1. ordered Mg0.4Cd0.4Zn0.2Te [I-4m2]: PET-MAD-S 1.6 (machine-learned potential) bulk modulus K 38 GPa
2. Au3AlGa2O6 [C2/m]: DFT-PBEsol bulk modulus K 180 GPa
3. HgPbSn2S3Se [Pm]: SOGGA bulk modulus K 40 GPa
4. KNaLiAs [R3m]: DFT-PBEsol bulk modulus K 17 GPa
5. Zr3S3SeTe2 [P31m]: rVV10 bulk modulus K 33 GPa
6. EuAgTeF [P4/nmm]: SevenNet-0 (machine-learned potential) bulk modulus K 53 GPa
7. TaSi4C5 [P3m1]: GFN1-xTB (tight binding) (remark: doubtful: the cell is unstable against strain in DFT) bulk modulus K 184 GPa
8. Ti2ZnIn [P4/mmm]: DFT-PBEsol bulk modulus K 115 GPa